First-principles data

We ran B3LYP on CdPbS2 [P3m1] and found that its calculated bandgap is 2.32 eV.
We ran GGA-PBE on MgS [R3m] and found that its calculated bandgap is 3.48 eV.
We ran revPBE on CaC2-type YC2 (+3% biaxial strain in the (100) plane) and found that its density of states N(E) averaged over approximately EF ± 0.2 eV is 0.282 states/eV per atom and its mean magnitude of the group velocity on the Fermi surface is 8.526 10⁵ m/s.
When barium monoferrite (BaFe2S4) [I4/m] (+2.4% biaxial strain in the (001) plane, other dimensions held) is calculated with GGA-PBE, the harmonic mean of the directional hole effective masses is 1.999 m₀, the highest spin moment of any atom is 2.646 μB, the strain energy is 4.812 meV per atom and the mean in-plane normal stress in the tension-positive convention is 1.515 GPa.
When an ultrathin sheet of GaGe2SbS5 is calculated with GGA-PBEsol (remark: doubtful), the E_vac − E_VBM is 5.61 eV.
We ran GGA-PBE on FeCo3 [Pmm2] and found that its magnetization M is 1.77 μB/atom.
When CdGe2SnTe5 [P3m1] (on the lattice of CuGe2SnTe5) is calculated with optB88-vdW, the density of states N(E) averaged over approximately EF ± 0.2 eV is 0.669 states/eV per atom.
When Tl2Ga2SbBi3 [Pm] is calculated with GGA-PBEsol, the formation energy is 0.06 eV atom⁻¹.
When BN [F-43m] is calculated with LDA, the harmonic mean of the directional hole effective masses is 0.527 m₀.
We ran GGA-PBEsol on Pb4ZnS4Se [Cm] and found that its harmonic mean of the directional hole effective masses is 0.509 m₀.
When ordered Cd0.25Zn0.75Se [P-43m] (+1.6% biaxial strain in the (001) plane, other dimensions held) is calculated with GGA-PBEsol, the electron band mass is 0.07 m₀.
When PrFe4Ga8 [I4/mmm] is calculated with GGA-PBE, the cell volume per atom is 15.2 Å3/atom.
When La7Co3 [P6_3mc] is calculated with MACE-MPA-0 (machine-learned potential), the cell volume per atom is 27.8 Å3/atom.
We ran EAM (force field) on NiPd3 [Pm-3m] (on the lattice of Al3Ni) and found that its aggregate compressional wave velocity VP is 3.760 km/s, its polycrystalline transverse sound velocity is 1.512 km/s and its elastic Debye temperature θD is 205.0 K.
When Zr2N2S [P6_3/mmc] is calculated with r²SCAN, the calculated lowest direct band-gap energy E_dir is 1.973 eV.
When NbTi2W3N6 [P3m1] is calculated with PET-OMAD-S (machine-learned potential), the modulus of rigidity (Hill average) is 196.4 GPa, the VRH Young's modulus is 490.6 GPa, the second-order elastic constant C11 is 532.6 GPa, the second-order elastic constant C12 is 197.4 GPa, the second-order elastic constant C13 is 207.0 GPa and the second-order elastic constant C33 is 662.2 GPa.